Calculated properties

## reaction Ti(N(CH3)2)2N* + H* → Ti(N(CH3)2)N* + HN(CH3)2* on N/Ti-terminated TiN(100)
rev-vdW-DF2 results
remark: the saddle is only one stage's, and another may be higher; DFT didn't follow the whole path
breaking Ti-N bond distance at the TS: 3.80 Å
forming N-H bond distance at the TS: 1.02 Å
ν<sub>imag</sub> of the transition state (magnitude, slab frozen): 73 cm^-1
Bader charge on the adsorbate in the transition state (net): -0.31 e
zero-point energy contribution to the forward activation barrier: 0.13 eV